DFT results

Calculations on an O atom (bonded to 4 In at 2.10 to 2.27 Å) in non-crystalline In–Ga–Zn oxide with [In]:[Ga]:[Zn] = 3:1:2 (defect-free, melt-quenched sample 7) with HSE06 on r2SCAN geometries (remark: such values missed their lab check; a learned potential made the glass) yield a quadrupole coupling C_Q of ¹⁷O of 2.32 MHz.
Calculations on an O atom (bonded to 4 In at 2.08 to 2.27 Å) in amorphous ternary oxide containing indium and zinc in a mole ratio of 5 to 1 (defect-free, melt-quenched sample 1) with r2SCAN with semicore states (remark: such values missed their lab check; a learned potential made the glass) yield a quadrupole coupling C_Q of ¹⁷O of 2.71 MHz.
Calculations on an O atom (bonded to 1 In and 3 Zn; 3.74 Å from the defect) at interstitial H (charge -1; as a hydroxyl; nearest metals Zn at 2.5 Å, Zn at 2.5 Å, Zn at 2.6 Å, Zn at 2.6 Å and In at 2.7 Å) in amorphous ternary oxide containing indium and zinc in a mole ratio of 1 to 2 with r2SCAN (remark: such values missed their lab check; a learned potential made the glass; it may ionize in a larger cell; metals trap two of the electrons, and in HSE06 such forms are almost never as stable as charge +1) yield a quadrupole coupling C_Q of ¹⁷O of -3.39 MHz and a field-gradient asymmetry η of 0.14.
With r2SCAN, we obtain for an O atom (bonded to 3 In; 3.93 Å from the defect) at interstitial H (charge -1; as H on metal; nearest metals In at 1.9 Å, In at 2.2 Å, In at 2.5 Å, In at 3.4 Å and In at 3.6 Å) in amorphous In-Ga-Zn oxide (In:Ga:Zn = 10:1:1) (remark: such values missed their lab check; a learned potential made the glass; usually not the lowest form at this charge; includes a lasting rearrangement of the glass) a quadrupole coupling C_Q of ¹⁷O of 3.98 MHz and a field-gradient asymmetry η of 0.21.
With r2SCAN, we obtain for an O atom (bonded to 3 Ga; 3.75 Å from the defect) at interstitial H (charge -1; as H on metal; nearest metals Zn at 1.7 Å, In at 1.9 Å, Ga at 3.1 Å, Ga at 3.4 Å and Zn at 3.4 Å) in a-InGaZnO4 (low density, 5.53 g/cc) (remark: such values missed their lab check; a learned potential made the glass; usually not the lowest form at this charge) a quadrupole coupling C_Q of ¹⁷O of 4.69 MHz and a field-gradient asymmetry η of 0.41.
Calculations on an O atom (bonded to 2 In, 1 Ga and 1 Zn; 3.67 Å from the defect) at interstitial H (charge +1; as a hydroxyl; nearest metals In at 2.4 Å, In at 2.5 Å, Ga at 2.6 Å, In at 2.8 Å and In at 3.0 Å) in non-crystalline In–Ga–Zn oxide with [In]:[Ga]:[Zn] = 2:1:1 with HSE06 on r2SCAN geometries (remark: such values missed their lab check; a learned potential made the glass) yield a quadrupole coupling C_Q of ¹⁷O of -2.22 MHz.
With HSE06 on r2SCAN geometries, we obtain for an O atom (bonded to 2 Ga and 1 Zn; 2.75 Å from the defect) at an O vacancy holding two H (charge 0; as two H on metals; the missing O was bonded to 2 Ga and 2 Zn; nearest metals Zn at 1.8 Å, Ga at 2.0 Å, Ga at 2.1 Å, Zn at 2.3 Å and Ga at 3.3 Å) in amorphous Ga-Zn oxide (Ga:Zn = 5:1) (remark: such values missed their lab check; a learned potential made the glass) a quadrupole coupling C_Q of ¹⁷O of 6.07 MHz.
With r2SCAN, we obtain for an O atom (bonded to 3 Ga at 1.85 to 2.03 Å) in non-crystalline In–Ga–Zn oxide with [In]:[Ga]:[Zn] = 1:2:1 (defect-free, melt-quenched sample 1) (remark: such values missed their lab check; a learned potential made the glass) a quadrupole coupling C_Q of ¹⁷O of 5.09 MHz and a field-gradient asymmetry η of 0.24.
Calculations on an O atom (bonded to 1 In, 1 Ga and 1 Zn; 3.18 Å from the defect) at interstitial H (charge +1; as a hydroxyl; nearest metals Ga at 2.5 Å, Zn at 2.6 Å, In at 2.8 Å, In at 2.8 Å and In at 3.0 Å) in non-crystalline In–Ga–Zn oxide with [In]:[Ga]:[Zn] = 2:2:1 with HSE06 on r2SCAN geometries (remark: such values missed their lab check; a learned potential made the glass) yield a quadrupole coupling C_Q of ¹⁷O of 4.71 MHz.
Calculations on an O atom (bonded to 1 In and 2 Ga; 3.01 Å from the defect) at interstitial H (charge -1; as a hydroxyl; nearest metals Ga at 2.5 Å, In at 2.7 Å, Ga at 2.8 Å, In at 3.1 Å and Ga at 3.3 Å) in amorphous In-Ga oxide (In:Ga = 1:1) with HSE06 on r2SCAN geometries (remark: such values missed their lab check; a learned potential made the glass; it may ionize in a larger cell; metals trap two of the electrons, and in HSE06 such forms are almost never as stable as charge +1; includes a lasting rearrangement of the glass) yield a quadrupole coupling C_Q of ¹⁷O of 4.09 MHz.
Calculations on an O atom (bonded to 2 In and 2 Zn; 2.89 Å from the defect) at an O vacancy (charge 0; the missing O was bonded to 1 In and 3 Zn; nearest metals Zn at 1.7 Å, Zn at 1.8 Å, In at 2.0 Å, Zn at 2.4 Å and In at 3.3 Å) in amorphous ternary oxide containing indium and zinc in a mole ratio of 1 to 3 with HSE06 on r2SCAN geometries (remark: such values missed their lab check; a learned potential made the glass) yield a quadrupole coupling C_Q of ¹⁷O of -1.88 MHz.
With r2SCAN, we obtain for an O atom (bonded to 2 In and 1 Zn; 3.20 Å from the defect) at an O vacancy (charge +2; the missing O was bonded to 4 In; nearest metals In at 2.2 Å, In at 2.4 Å, In at 2.4 Å, In at 2.4 Å and Zn at 3.6 Å) in non-crystalline In–Ga–Zn oxide with [In]:[Ga]:[Zn] = 5:1:3 (remark: such values missed their lab check; a learned potential made the glass) a quadrupole coupling C_Q of ¹⁷O of 4.12 MHz and a field-gradient asymmetry η of 0.76.
With r2SCAN, we obtain for an O atom (bonded to 3 Ga; 2.53 Å from the defect) at interstitial H (charge +1; as a hydroxyl; nearest metals Ga at 2.3 Å, Ga at 2.3 Å, Ga at 2.8 Å, Ga at 2.8 Å and Ga at 3.2 Å) in amorphous Ga2O3 (remark: such values missed their lab check; a learned potential made the glass) a quadrupole coupling C_Q of ¹⁷O of 6.68 MHz and a field-gradient asymmetry η of 0.23.
Calculations on an O atom (bonded to 1 Ga and 3 Zn; 2.55 Å from the defect) at interstitial H (charge +1; as a hydroxyl; nearest metals Zn at 2.4 Å, Zn at 2.6 Å, Zn at 2.6 Å, Zn at 2.6 Å and Zn at 2.7 Å) in amorphous ternary oxide containing gallium and zinc in a mole ratio of 1 to 5 with HSE06 on r2SCAN geometries (remark: such values missed their lab check; a learned potential made the glass) yield a quadrupole coupling C_Q of ¹⁷O of -3.19 MHz.
With r2SCAN, we obtain for an O atom (bonded to 3 In and 1 Ga; 2.72 Å from the defect) at interstitial H (charge -1; as H on metal; nearest metals Ga at 1.8 Å, In at 2.0 Å, Zn at 2.4 Å, In at 2.5 Å and Ga at 2.8 Å) in non-crystalline In–Ga–Zn oxide with [In]:[Ga]:[Zn] = 3:2:1 (remark: such values missed their lab check; a learned potential made the glass; usually not the lowest form at this charge; includes a lasting rearrangement of the glass; the sign means little, as η is near 1) a quadrupole coupling C_Q of ¹⁷O of 2.41 MHz and a field-gradient asymmetry η of 0.92.
Calculations on an O atom (bonded to 1 In and 3 Zn; 3.07 Å from the defect) at interstitial H (charge +1; as a hydroxyl; nearest metals Zn at 2.4 Å, Zn at 2.4 Å, Zn at 2.6 Å, Zn at 2.7 Å and Zn at 2.7 Å) in amorphous ternary oxide containing indium and zinc in a mole ratio of 1 to 5 with LAK on r2SCAN geometries (remark: such values missed their lab check; a learned potential made the glass) yield a quadrupole coupling C_Q of ¹⁷O of -1.24 MHz.